Q: What does HSE06 give for LuAl3N4 [P3m1]?
A: The calculated lowest direct band-gap energy E_dir is 4.186 eV.

Q: What does PBE+D3 give for orthorhombic ZnSiN2 [Pna21]?
A: The calculated lowest direct band-gap energy E_dir is 3.667 eV.

Q: What does HSE06@PBE give for Cd₃STe₂ [Cm, No. 8] (P = 0.5 GPa)?
A: The calculated lowest direct band-gap energy E_dir is 0.978 eV.

Q: What does PBE+D3 give for thortveitite-type indium germanate [C2/m, No. 12] (P = 3 GPa)?
A: The calculated lowest direct band-gap energy E_dir is 1.921 eV.
In experiments on In2Ge2O7 (C2/m) at ambient pressure, the band gap is 4.43 eV.

Task: estimate the LDA result for ordered Si₀.₅Sn₀.₅ [P3m1, No. 156] (biaxially strained by -1% in the (0001) plane).
Answer: calculated lowest direct band-gap energy E_dir 0.577 eV

Task: estimate the HSEsol result for Ge2Sc2Te5 [P-3m1] (+1% uniaxial strain along [1-100]).
Answer: calculated lowest direct band-gap energy E_dir 1.102 eV

Task: estimate the B3LYP result for GaB7N8 [Imm2] (at 0.5 GPa).
Answer: calculated lowest direct band-gap energy E_dir 3.518 eV

Q: What does MS2 give for sodium tantalate (NaTaO₃) [R3c, No. 161]?
A: The calculated lowest direct band-gap energy E_dir is 2.958 eV.
As measured, NaTaO3 (orthorhombic perovskite, Pnma) has a band gap of 4.0 eV.

Q: What does HSE06 give for ScCuOTe [Pmm2, No. 25] (biaxially strained by +2% in the (001) plane)?
A: The calculated lowest direct band-gap energy E_dir is 0.497 eV.

Task: estimate the PBEsol result for Ge4S2SeTe [Cm] (+1.5% uniaxial strain along [001]).
Answer: calculated lowest direct band-gap energy E_dir 0.196 eV

Q: What does PBE give for ordered Ba₀.₅Sr₀.₅Mg₂P₂ [P3̄m1, No. 164]?
A: The calculated lowest direct band-gap energy E_dir is 1.646 eV.

Q: What does GW (G0W0@PBE) give for Mg₄H₂O₅ [P3̄m1, No. 164]?
A: The calculated lowest direct band-gap energy E_dir is 6.947 eV.

Q: What does LDA give for perovskite cesium cadmium fluoride (shear strain of +2.4% between the [001] and [110] directions)?
A: The calculated lowest direct band-gap energy E_dir is 3.819 eV.

Q: What does HSE06 give for AsSbSeTe₂ [R3m, No. 160] (remark: doubtful: the step to a band edge, which was taken from another method's bands, may not hold here)?
A: The calculated lowest direct band-gap energy E_dir is 0.358 eV.

Q: What does PBE give for ordered Mg₀.₄Cd₀.₄Hg₀.₂Se [P3m1, No. 156]?
A: The calculated lowest direct band-gap energy E_dir is 0.291 eV.

Task: estimate the vdW-DF-cx result for calcite-type gallium borate.
Answer: calculated lowest direct band-gap energy E_dir 4.169 eV